| Crystal | Symmetry | System | Method | Remark | Binding energy to the dislocation (positive if they attract, Fermi level at mid-gap, charge 0 at the core and +1 in the bulk) [eV] | Binding energy to the dislocation (positive if they attract, charge +2) [eV] | Binding energy to the dislocation (positive if they attract, charge +1) [eV] | Binding energy to the dislocation (positive if they attract, charge 0) [eV] |
|---|---|---|---|---|---|---|---|---|
| silicon carbide | F-43m, no. 216 | W_Si substitutional defect at a 90° Shockley partial with C core, Burgers vector 1/6⟨112⟩, line along ⟨110⟩, glide plane (111), core structure: glide set, with the double-period reconstruction, one defect per 12.3 Å of line | HSE06 on r2SCAN geometries | the same calculation in r2SCAN missed its lab check in Si | 1.48 | 0.79 | 1.08 | 2.13 |